Simulation summary

Crystal; Space group; Case; Functional; Remark; Result
TaWN2; P3m1; (11-20) surface, 6.0 Å film; DFT (r2SCAN); doubtful: the cells may differ in a second way, such as a distortion that only some of them made, so their differences needn't come from the stated change; surface energy 1.19 J/m2
NbCoP; Pnma, orthorhombic; -; DFT (PBEsol); -; energy of formation -1.02 eV/atom
Mg3HfTiMnN6; C2; -; WC; doubtful: it includes the strain energy of another functional's geometry; energy of mixing from Mg3HfTi2N6 and Mg3HfMn2N6 in the C2/m structure 6.792 meV/atom
Pd₂₅Ge₉; P3̄, trigonal; Sb-on-Ge substitution (8-fold site), 1 of 9 replaced; DFT (PBEsol); -; substitution energy 0.43 eV
LiLuNiGe; F-43m; (110) surface, 8.7 Å film; PET-OMat-S (machine-learned potential); -; surface energy 0.83 J/m2
MnPSe₄; C2/m, monoclinic; 2D sheet, 2 monolayers; DFT (PBEsol); -; net moment 0.37 μB/atom
Ga₃BP₄; Pmm2, orthorhombic; -; hybrid DFT (HSE06); -; calculated band gap 1.61 eV
Mg₂Ir₅CoB₂; P4/mbm, tetragonal; neutral Co vacancy defect, periodic cell with 40 atoms; DFT (r2SCAN); -; "density of states within about 0.4 eV of the Fermi level 0.431 states/eV per atom; spin polarisation near the Fermi level -18.58 %; net spin moment of the cell 9.085 μB; largest spin moment on one atom 2.347 μB"
GaAlS₃; -; neutral Ga-on-Al antisite in a sheet, periodic cell with 20 atoms; DFT (PBEsol); -; electron affinity 4.39 eV
KBiSe₂; R3m, rhombohedral; neutral Se vacancy defect (site 1 of 2), periodic cell with 28 atoms; DFT (r2SCAN); -; "mean outward shift of the defect site's first shell of neighbours -0.038 Å; largest shift of a host atom 0.220 Å"
Zr₄In₂N; I4₁/amd, tetragonal; -; DFT (r2SCAN); -; density of states within about 0.4 eV of the Fermi level 0.573 states/eV per atom
Y₂Pt₄InGa (101̄0) surface; P3̄m1, trigonal; 7.7 Å thick film; hybrid DFT (HSE06); doubtful; density of states within about 0.2 eV of the Fermi level 0.372 states/eV per atom